zero-bias junction of w-Al₀.₆₇Sc₀.₃₃N(0001) with Ti-terminated TiN(111) on both sides, 8 cation planes thick, ordered alloy with zigzag chains of the rarer cation, rock-salt TiN strained to fit the film, abrupt single-domain model, with Sc in place of all the outermost cations at its top interface, polarized away from the top interface; r²SCAN+rVV10 (remark: not checked against measurements; the electrode is strained by up to 5.6%); out-of-plane strain ε_33 at the film's midplane (reference: bulk at the same in-plane lattice) 1.3 %
zero-bias junction of w-Zn₀.₆₇Mg₀.₃₃O(0001) with Al-terminated IrAl(001) on both sides, 8 cation layers, ordered alloy with the minority cation in zigzag chains, CsCl-structure IrAl electrodes strained to the film's in-plane lattice, single domain; r²SCAN+rVV10 (remark: not checked against measurements; the electrode is strained by up to 6.2%; an interface reacted); out-of-plane strain ε_33 at the film's midplane (reference: bulk at the same in-plane lattice) 0.3 %